First-principles data

DFT-r2SCAN gives orthorhombic LaCeGeSi in #38 a plasma frequency of 2.35 eV, a rms Fermi velocity of 2.93 ×10⁵ m/s, a resistivity times mean free path of 28.4 ×10⁻¹⁶ Ω m², a lowest plasma frequency of 2.18 eV, a highest plasma frequency of 2.66 eV and a resistivity times mean free path along best axis of 24.1 ×10⁻¹⁶ Ω m².

DFT-r2SCAN predicts that rhombohedral Y$_2$Ir$_7$ in #166 has a plasma frequency of 3.02 eV, a rms Fermi velocity of 2.74 ×10⁵ m/s, a resistivity times mean free path of 16.5 ×10⁻¹⁶ Ω m², a lowest plasma frequency of 2.45 eV, a highest plasma frequency of 3.26 eV and a resistivity times mean free path along best axis of 14.9 ×10⁻¹⁶ Ω m².

DFT-r2SCAN gives rhombohedral Hf$_2$ZrZn$_9$ in #166 a plasma frequency of 3.95 eV, a rms Fermi velocity of 4.42 ×10⁵ m/s, a resistivity times mean free path of 15.3 ×10⁻¹⁶ Ω m², a lowest plasma frequency of 3.69 eV, a highest plasma frequency of 4.08 eV and a resistivity times mean free path along best axis of 14.4 ×10⁻¹⁶ Ω m².

DFT-r2SCAN gives monoclinic SrPd$_2$In$_2$ in #12 a plasma frequency of 4.61 eV, a rms Fermi velocity of 6.54 ×10⁵ m/s, a resistivity times mean free path of 16.2 ×10⁻¹⁶ Ω m², a lowest plasma frequency of 3.63 eV, a highest plasma frequency of 5.03 eV and a resistivity times mean free path along best axis of 13.9 ×10⁻¹⁶ Ω m².

DFT-r2SCAN predicts that Ti2CoIr2AuAl2 in P-4m2 has a plasma frequency of 3.42 eV, a rms Fermi velocity of 3.51 ×10⁵ m/s, a resistivity times mean free path of 15.4 ×10⁻¹⁶ Ω m², a lowest plasma frequency of 3.34 eV, a highest plasma frequency of 3.59 eV and a resistivity times mean free path along best axis of 14.1 ×10⁻¹⁶ Ω m².

DFT-r2SCAN gives Mg3Cu4Al2 in C2/m a plasma frequency of 4.80 eV, a rms Fermi velocity of 7.29 ×10⁵ m/s, a resistivity times mean free path of 16.8 ×10⁻¹⁶ Ω m², a lowest plasma frequency of 4.60 eV, a highest plasma frequency of 5.04 eV and a resistivity times mean free path along best axis of 16.0 ×10⁻¹⁶ Ω m².

DFT-r2SCAN gives monoclinic Ba(O$_2$)$_2$ in #15 a plasma frequency of 1.31 eV, a rms Fermi velocity of 1.63 ×10⁵ m/s, a resistivity times mean free path of 50.6 ×10⁻¹⁶ Ω m², a lowest plasma frequency of 0.94 eV, a highest plasma frequency of 1.82 eV and a resistivity times mean free path along best axis of 27.9 ×10⁻¹⁶ Ω m².

DFT-r2SCAN gives TmNiSn in Pnma a plasma frequency of 3.71 eV, a rms Fermi velocity of 4.64 ×10⁵ m/s, a resistivity times mean free path of 17.5 ×10⁻¹⁶ Ω m², a lowest plasma frequency of 3.30 eV, a highest plasma frequency of 4.41 eV and a resistivity times mean free path along best axis of 12.1 ×10⁻¹⁶ Ω m².

DFT-r2SCAN gives trigonal LaGaGe$_2$ in #164 a plasma frequency of 3.70 eV, a rms Fermi velocity of 4.59 ×10⁵ m/s, a resistivity times mean free path of 19.8 ×10⁻¹⁶ Ω m², a lowest plasma frequency of 1.92 eV, a highest plasma frequency of 4.32 eV and a resistivity times mean free path along best axis of 15.0 ×10⁻¹⁶ Ω m².

DFT-r2SCAN predicts that orthorhombic Dy$_2$Ni$_2$Al in #71 has a plasma frequency of 3.89 eV, a rms Fermi velocity of 4.39 ×10⁵ m/s, a resistivity times mean free path of 15.1 ×10⁻¹⁶ Ω m², a lowest plasma frequency of 2.75 eV, a highest plasma frequency of 4.86 eV and a resistivity times mean free path along best axis of 11.2 ×10⁻¹⁶ Ω m².

r2SCAN+U predicts that double perovskite Sr$_2$FeIrO$_6$ in #14 has a plasma frequency of 2.51 eV, a rms Fermi velocity of 3.62 ×10⁵ m/s, a resistivity times mean free path of 29.7 ×10⁻¹⁶ Ω m², a lowest plasma frequency of 2.48 eV, a highest plasma frequency of 2.55 eV and a resistivity times mean free path along best axis of 29.0 ×10⁻¹⁶ Ω m².

DFT-r2SCAN gives tetragonal MnAu$_4$In in #123 a plasma frequency of 5.97 eV, a rms Fermi velocity of 9.25 ×10⁵ m/s, a resistivity times mean free path of 13.8 ×10⁻¹⁶ Ω m², a lowest plasma frequency of 3.02 eV, a highest plasma frequency of 6.99 eV and a resistivity times mean free path along best axis of 10.2 ×10⁻¹⁶ Ω m².

DFT-r2SCAN gives Ca2Zn3Ga5 in P-4m2 a plasma frequency of 5.34 eV, a rms Fermi velocity of 8.23 ×10⁵ m/s, a resistivity times mean free path of 15.2 ×10⁻¹⁶ Ω m², a lowest plasma frequency of 3.78 eV, a highest plasma frequency of 5.97 eV and a resistivity times mean free path along best axis of 12.7 ×10⁻¹⁶ Ω m².

DFT-r2SCAN predicts that trigonal Zr$_3$CBiN in #164 has a plasma frequency of 4.77 eV, a rms Fermi velocity of 5.77 ×10⁵ m/s, a resistivity times mean free path of 13.5 ×10⁻¹⁶ Ω m², a lowest plasma frequency of 3.24 eV, a highest plasma frequency of 5.38 eV and a resistivity times mean free path along best axis of 10.8 ×10⁻¹⁶ Ω m².

DFT-r2SCAN predicts that ZrFe2Pd8 in C2/m has a plasma frequency of 3.00 eV, a rms Fermi velocity of 3.09 ×10⁵ m/s, a resistivity times mean free path of 20.2 ×10⁻¹⁶ Ω m², a lowest plasma frequency of 2.82 eV, a highest plasma frequency of 3.33 eV and a resistivity times mean free path along best axis of 18.1 ×10⁻¹⁶ Ω m².

r2SCAN+rVV10 gives tetragonal Ba$_2$IrSbN in #123 a plasma frequency of 4.04 eV, a rms Fermi velocity of 7.30 ×10⁵ m/s, a resistivity times mean free path of 23.3 ×10⁻¹⁶ Ω m², a lowest plasma frequency of 1.27 eV, a highest plasma frequency of 6.77 eV and a resistivity times mean free path along best axis of 8.59 ×10⁻¹⁶ Ω m².

DFT-r2SCAN gives orthorhombic YCu$_2$Ga$_5$ in #71 a plasma frequency of 5.25 eV, a rms Fermi velocity of 8.66 ×10⁵ m/s, a resistivity times mean free path of 16.2 ×10⁻¹⁶ Ω m², a lowest plasma frequency of 4.40 eV, a highest plasma frequency of 6.02 eV and a resistivity times mean free path along best axis of 12.8 ×10⁻¹⁶ Ω m².

DFT-r2SCAN gives monoclinic La$_4$CoGe in #15 a plasma frequency of 2.02 eV, a rms Fermi velocity of 2.74 ×10⁵ m/s, a resistivity times mean free path of 35.6 ×10⁻¹⁶ Ω m², a lowest plasma frequency of 1.72 eV, a highest plasma frequency of 2.22 eV and a resistivity times mean free path along best axis of 30.1 ×10⁻¹⁶ Ω m².

r2SCAN+rVV10 predicts that monoclinic Ag5AuTe6 in C2/m has a plasma frequency of 5.15 eV, a rms Fermi velocity of 7.31 ×10⁵ m/s, a resistivity times mean free path of 14.3 ×10⁻¹⁶ Ω m², a lowest plasma frequency of 4.11 eV, a highest plasma frequency of 5.80 eV and a resistivity times mean free path along best axis of 11.8 ×10⁻¹⁶ Ω m².

DFT-r2SCAN gives monoclinic Mg$_2$HfZr in #11 a plasma frequency of 3.50 eV, a rms Fermi velocity of 3.90 ×10⁵ m/s, a resistivity times mean free path of 17.5 ×10⁻¹⁶ Ω m², a lowest plasma frequency of 2.60 eV, a highest plasma frequency of 3.92 eV and a resistivity times mean free path along best axis of 14.7 ×10⁻¹⁶ Ω m².

DFT-r2SCAN predicts that tetragonal Ce$_4$AmN$_5$ in #139 has a plasma frequency of 2.39 eV, a rms Fermi velocity of 2.11 ×10⁵ m/s, a resistivity times mean free path of 24.5 ×10⁻¹⁶ Ω m², a lowest plasma frequency of 1.66 eV, a highest plasma frequency of 2.68 eV and a resistivity times mean free path along best axis of 21.5 ×10⁻¹⁶ Ω m².

DFT-r2SCAN predicts that tetragonal Sr$_5$In$_2$Sn in #140 has a plasma frequency of 1.54 eV, a rms Fermi velocity of 2.35 ×10⁵ m/s, a resistivity times mean free path of 55.9 ×10⁻¹⁶ Ω m², a lowest plasma frequency of 0.93 eV, a highest plasma frequency of 1.76 eV and a resistivity times mean free path along best axis of 44.3 ×10⁻¹⁶ Ω m².

r2SCAN+rVV10 predicts that Ba2LaGeSe5 in Cmc21 has a plasma frequency of 2.16 eV, a rms Fermi velocity of 11.2 ×10⁵ m/s, a resistivity times mean free path of 118 ×10⁻¹⁶ Ω m², a lowest plasma frequency of 0.10 eV, a highest plasma frequency of 3.74 eV and a resistivity times mean free path along best axis of 39.3 ×10⁻¹⁶ Ω m².

DFT-r2SCAN gives Ta4W5 in P-3m1 a plasma frequency of 6.51 eV, a rms Fermi velocity of 6.72 ×10⁵ m/s, a resistivity times mean free path of 8.53 ×10⁻¹⁶ Ω m², a lowest plasma frequency of 6.04 eV, a highest plasma frequency of 6.73 eV and a resistivity times mean free path along best axis of 8.12 ×10⁻¹⁶ Ω m².